According to r2SCAN+U, trigonal PuYCsBr6 (P-31c, no. 163) has a μ_Y of 0.04 μ_B and a μ_Pu of 5.55 μ_B. According to r2SCAN+U, monoclinic PuAcLa2O8 (P2/m, no. 10) has a μ_Pu of 1.26 μ_B. At the r2SCAN meta-GGA level, tetragonal TaTi2Sb (P4/mmm, no. 123) shows a μ_Ti of 0.12 μ_B. According to r2SCAN+U, monoclinic UCs4Br7 (C2/m, no. 12) has a μ_U of 2.76 μ_B. At the r2SCAN+U level, Ag6MnF12 (R-3) shows a μ_Ag of -0.23 μ_B and a μ_Mn of 2.63 μ_B. According to r2SCAN meta-GGA, rhombohedral Co12LaB6 (R-3m, no. 166) has a μ_La of -0.11 μ_B and a μ_B of -0.07 μ_B. At the r2SCAN meta-GGA level, Li3CmSb2 (P-3m1) shows a Cm magnetic moment of 6.91 μ_B and a μ_Sb of -0.04 μ_B. According to r2SCAN meta-GGA, tetragonal Co5TaSc2B2 (P4/mbm, no. 127) has a μ_B of -0.02 μ_B. At the r2SCAN+rVV10 level, monoclinic NpSeBr9 (P21/m, no. 11) shows a μ_Np of 2.34 μ_B. According to r2SCAN meta-GGA, monoclinic Pu3AuNa4S8 (C2/m, no. 12) has a μ_Au of -0.17 μ_B. At the r2SCAN meta-GGA level, Co2RhPd (P4/mmm) shows a μ_Co of 2.24 μ_B, a μ_Rh of 0.94 μ_B and a μ_Pd of 0.36 μ_B. According to r2SCAN meta-GGA, CmTc2O8 (Fm-3m) has a Cm magnetic moment of 6.46 μ_B and a μ_Tc of -0.12 μ_B.